Within harmonic transition-state theory on r2SCAN+rVV10//rev-vdW-DF2, the reaction 2 NH2* → NH3* + NH* on N/Ti-terminated TiN(100) (remark: the same calculation in rev-vdW-DF2 missed its lab check on barriers; a lower minimum than the products' lies just after the saddle) is found to have a log10 of the backward rate constant in s⁻¹ (300 °C, per site at unit coverages) of 13.1.